We ran rev-vdW-DF2//r2SCAN+rVV10 on the reaction O-H* + O-Mn(C5H5)* → (O)2Mn* + CpH (later ligand exchange; following O-H* + MnCp2 → O-Mn(C5H5)* + CpH; the grafted Mn is bonded to one O and one OH of the surface) on amorphous SiO$_{2}$ with an areal OH density of 4.1 groups/nm² (1.45 nm² slab cell) (remark: r2SCAN+rVV10 missed its lab check on barriers; one patch of a glass that a learned potential made) and found that its E$_{act}$ is 0.53 eV, its ΔE‡_rev (adsorbed products) is 0.58 eV and its E$_{a}$,overall incl. desorption (largest energy increase from any state to a later one) is 1.12 eV.